Calculated properties

[MACE-MPA-0+D3(BJ) (machine-learned potential)] Si₆H₂₂N₂O₆P₂ (#14) (remark: doubtful: it relaxed to a cell whose proportions differ from the given one's by over 8%): volume = 12 Å³ per atom
[DFT (PBEsol)] LaAuCu₂ (#38): formation energy = -0.4 eV per atom
[r2SCAN meta-GGA] CsGaCl3 (Pm-3m): formation energy = -1.6 eV per atom
[HSE06 hybrid DFT] CoPd5 (Amm2): magnetic moment = 0.6 μB per atom
[PBEsol+U] ZrGeO₄ (#141), on the lattice of UGeO4: computed band gap = 3.3 eV
[rVV10] K2NbBr2I4 (I4/mmm) (remark: doubtful: it includes the strain energy of another functional's geometry): formation energy = -1.3 eV per atom
[DFT (PBEsol)] Ti₄Ir₂Co₄NiPtAl₄ (#121): magnetic moment = 0.2 μB per atom
[HSE06 hybrid DFT] Ga2AlAsSe3 (Cm): lattice constant a = 13.11 Å, lattice constant b = 3.893 Å, lattice constant c = 6.854 Å, density = 4.594 g/cm³, mean distance to the nearest neighbour = 2.389 Å, β of the conventional cell = 98.85 °
[HSE06 hybrid DFT] IrCu15 (P-6m2): volume = 12 Å³ per atom
[DFT (PBEsol)] Sn₃ZnTe₄ (#166): volume = 29 Å³ per atom
[HSE12s] Hf4FeZn3 (P4/mmm), spins ferromagnetic: density of states within about 0.4 eV of the Fermi level = 0.477 states/eV per atom, spin polarisation near the Fermi level = 6.56 %, largest spin moment on one atom = 3.331 μB
[DFT (PBEsol)] Ni2PdCuIn2 (P3m1): density = 9.959 g/cm³, mean distance to the nearest neighbour = 2.599 Å, lattice constant a = 4.311 Å, lattice constant c = 5.355 Å, mean distance from the Pd site to its 14 nearest neighbours = 2.835 Å
[r2SCAN meta-GGA] Sc₃InN₂ (#194): density of states within about 0.4 eV of the Fermi level = 0.311 states/eV per atom
[PET-OMat-S+D3(BJ) (machine-learned potential)] ZrTi2Pt2NiGe3 (Cm): volume = 17 Å³ per atom
[HSE06 hybrid DFT] Na₂HgSnSSe₃ (#8): electron effective mass = 0.17 electron masses
[DFT-LDA] Au3Sn (Fm-3m): volume = 18 Å³ per atom
[HISS] Tl₃MnCl₅ (#140): computed band gap = 4.4 eV
[DFT (PBEsol)] Ca2YO3 (P-3m1): density of states within about 0.2 eV of the Fermi level = 0.170 states/eV per atom, shear modulus (Hill average) = 88.43 GPa, Young's modulus (Hill average) = 216.6 GPa, elastic constant C11 = 245.3 GPa, elastic constant C12 = 68.42 GPa, elastic constant C13 = 78.85 GPa
[DFT (PBEsol)] MgZn₂O₃ (#156), +2.4% uniaxial strain along [11-20]: volume = 12 Å³ per atom
[r2SCAN+rVV10] PdS₆Br₂ (#2): shear modulus (Hill average) = 11.66 GPa, Young's modulus (Hill average) = 29.79 GPa, Poisson's ratio (Hill average) = 0.278
[AM05] W2C (P-31m): computed band gap = 0.0 eV; vs measured: W2C (hexagonal): band gap 0 eV (a metal, no gap)
[r2SCAN meta-GGA] Ca₃Hf₂Te₇ (#139): formation energy = -1.1 eV per atom
[SevenNet-0 (machine-learned potential)] AgSnBi (#131): energy relative to the F-43m order = -2.794 meV/atom
[PET-OMAD-S (machine-learned potential)] CaMgSb₂ (#139): lowest optical phonon at the zone centre (negative if imaginary) = -47.58 cm⁻¹